## Cu₆Zn₂Ga in No. 12
DFT-r2SCAN results
density of states at the Fermi level: 0.26 per eV per atom

## ZnC₄N₂S₄O₈F₁₂ in No. 14
r2SCAN+rVV10 results
ΔE(VB1–VB2): 0.00 eV